First-principles data

With r2SCAN, we obtain for the (010) surface of Mg3Zn2O5 (space group Immm) (8.6 Å film) an E_vac − E_CBM of 2.19 eV.

With LDA, we obtain for a sheet of BiSnSbTe4 (space group R3m) (2 ML) an E_vac − E_CBM of 4.61 eV.

With r2SCAN+D4, we obtain for a (0001)-oriented surface of sapphire (Al2O3) (6.6 Å thick film) an E_vac − E_CBM of 1.50 eV. As measured, Al2O3 (phase not stated) has an electron affinity of 1.35 eV.

Calculations on the (11-20) surface of wurtzite AlN (space group P63mc) (9.3 Å film) with PBE+D3 yield an E_vac − E_CBM of 2.86 eV. Experiment gives AlN (P63mc) an electron affinity of 1.9 eV.